DFT results

TiPdGe (P-6m2) by DFT (LDA) => average DOS within approximately ±0.2 eV of the Fermi level 0.598 states/eV per atom, average electron speed at the Fermi level 3.283 10⁵ m/s, direction-averaged Drude plasma frequency 3.611 eV, free-carrier plasma energy in the ab plane 2.548 eV, bare c-axis plasma frequency ω_p,c 5.112 eV, orientationally averaged ρλ figure of merit 16.26 10⁻¹⁶ Ω m²
rhombohedral perovskite PrNiO3 by PBEsol+U (remark: doubtful: the run may have ended in a false, metastable or unconverged electronic or spin state) => average DOS within approximately ±0.2 eV of the Fermi level 0.894 states/eV per atom, maximum spin magnetic moment on a single atom 1.673 μB
Sr2CuO3 (Immm), -1% uniaxial strain along [001] by r²SCAN+rVV10 => average DOS within approximately ±0.2 eV of the Fermi level 0.112 states/eV per atom, strain energy E_s 0.885 meV atom⁻¹, uniaxial stress (tension positive) -2.034 GPa
Ca2Sb (P4/nmm) by DFT-r2SCAN => average DOS within approximately ±0.2 eV of the Fermi level 0.971 states/eV per atom, direction-averaged Drude plasma frequency 1.750 eV, free-carrier plasma energy in the ab plane 1.986 eV, bare c-axis plasma frequency ω_p,c 1.137 eV, orientationally averaged ρλ figure of merit 28.28 10⁻¹⁶ Ω m², bulk resistivity × MFP, basal plane 21.97 10⁻¹⁶ Ω m²
AgRuGa (Pmmm) by LDA (VWN) => average DOS within approximately ±0.2 eV of the Fermi level 0.556 states/eV per atom
Hf4InAl (P-6m2), on the lattice of Sc4InAl by DFT-r2SCAN => average DOS within approximately ±0.2 eV of the Fermi level 0.892 states/eV per atom, direction-averaged Drude plasma frequency 3.370 eV, free-carrier plasma energy in the ab plane 3.090 eV, bare c-axis plasma frequency ω_p,c 3.871 eV, orientationally averaged ρλ figure of merit 15.60 10⁻¹⁶ Ω m², bulk resistivity × MFP, basal plane 18.11 10⁻¹⁶ Ω m²
Sr2MoWO6 (P-1) by PBEsol+SOC => average DOS within approximately ±0.2 eV of the Fermi level 0.378 states/eV per atom
WRu2In (P4/mmm) by DFT-r2SCAN => average DOS within approximately ±0.2 eV of the Fermi level 0.838 states/eV per atom, average electron speed at the Fermi level 4.224 10⁵ m/s, direction-averaged Drude plasma frequency 5.699 eV, free-carrier plasma energy in the ab plane 5.827 eV, bare c-axis plasma frequency ω_p,c 5.435 eV, orientationally averaged ρλ figure of merit 7.904 10⁻¹⁶ Ω m²
B1 cadmium selenide, external pressure of 2 GPa by DFT (LDA) => average DOS within approximately ±0.2 eV of the Fermi level 0.308 states/eV per atom, average electron speed at the Fermi level 4.684 10⁵ m/s
Pt3Ag2Cu (P-3m1) by DFT-HSE06 => average DOS within approximately ±0.2 eV of the Fermi level 0.311 states/eV per atom, VRH shear modulus G 63.37 GPa, Young's modulus (Voigt–Reuss–Hill average) 170.3 GPa, c11 323.2 GPa, c12 128.6 GPa, c13 116.3 GPa
Mo5RhAl2 (P-4m2) by DFT (LDA) => average DOS within approximately ±0.2 eV of the Fermi level 0.756 states/eV per atom
ZnLaNi2As2 (P-3m1) by LDA (VWN) => average DOS within approximately ±0.2 eV of the Fermi level 0.624 states/eV per atom